Computed values

When YScGa6Al4N12 in C2 is calculated with HSE06 (remark: doubtful: it includes the strain energy of another functional's geometry), the formation energy referenced to the C222 phases of YGa3Al2N6 and ScGa3Al2N6 is 2.188 meV atom⁻¹. When the rubidium cadmium chromium chloride RbCdCrCl6 in P312 is calculated with vdW-DF-C09, the maximum local spin moment is 2.801 μ_B. We ran HSE06+D3(BJ) on the neutral Sb vacancy (V_Sb) (site 3 of 6) in Sb6Se2Te7 in Cm (45-atom host supercell, chemical potentials taken from the elemental phases) (remark: doubtful: it includes the strain energy of another functional's geometry) and found that its E_form is 1.90 eV. When Ga substituting for Al in Co2NiAl in P4/mmm (1 in 8) is calculated with PBEsol, the substitutional energy is 0.47 eV. We ran PBEsol+D3 on a neutral Cd antisite on the Mg site (Cd_Mg) (site 2 of 2) in magnesium cadmium zinc sulfide Mg2CdZn3S6 in Cm (24-atom host supercell, chemical potentials taken from the elemental phases) (remark: doubtful: it includes the strain energy of another functional's geometry) and found that its E_form is 1.56 eV. We ran r2SCAN on Si on the As site (Si_As) in rock-salt InAs (doped with 12.5% silicon) (remark: doubtful: the k-mesh, or the interpolation on it, may be too coarse) and found that its ⟨d⟩ from the doped site to its 6 NNs is 2.846 Å. When Sn on the Ga site (Sn_Ga) (site 3 of 4) in Ga2PAs in P1 (biaxial ε∥ = +2% in (010) ({110} in cubic indices), 1/16 substitution) is calculated with PBEsol+D3 (remark: doubtful: it includes the strain energy of another functional's geometry), the substitutional energy is 1.26 eV. We ran r2SCAN on ZrNb2Al4 in I4/mmm and found that its DOS within ~0.4 eV of EF is 0.396 states/eV per atom. We ran PBEsol on the (10-10) surface of YSc2Al6 in P6/mmm (20.1 Å film) and found that its WF is 4.34 eV. When neutral interstitial H (H_i) in magnesium aluminum boride Mg3AlB8 in P6/mmm (48 atoms per supercell) is calculated with r2SCAN, the maximum displacement of a host atom from its unrelaxed position is 0.112 Å. When Sn4PtS9Se in P3m1 is calculated with r2SCAN+D3(BJ), the length of lattice vector a is 3.650 Å and the unit-cell parameter c is 29.10 Å. When a (110)-oriented surface of MgZrZn2 intermetallic in P4/mmm (t_film = 10.9 Å) is calculated with r2SCAN, the WF is 3.86 eV. We ran PBEsol on Mg4MnCd3S4Te4 in Cm and found that its maximum local spin moment is 4.208 μ_B and its formation energy referenced to the Pmc21 phases of MgCdSTe and MgMnSTe is -2.375 meV atom⁻¹. We ran MACE-MPA-0 (machine-learned potential) on Nb2FeNiSn2 intermetallic in I-42d and found that its stiffness matrix element C44 is 74.25 GPa, its max. Γ phonon freq. (computed cell) is 268.2 cm⁻¹, its Poisson's ratio νH in the Hill approximation is 0.310, its polycrystalline longitudinal elastic wave velocity vl is 5.777 km/s, its vt (polycrystal) is 3.029 km/s and its elastic Debye temperature θD is 387.1 K. We ran optB88-vdW on Mo15SiSb11 in Cm and found that its DOS within ~0.4 eV of EF is 0.624 states/eV per atom. We ran r2SCAN on As on the S site (As_S) (5-fold site) in barium zirconium sulfide Ba6ZrS8 in Fm-3m (sublattice concentration 1/16) and found that its length of lattice vector a is 12.62 Å, its mean nearest-neighbor distance dNN of the dopant site is 2.784 Å and its volumetric strain based on volume per atom is 0.907 %.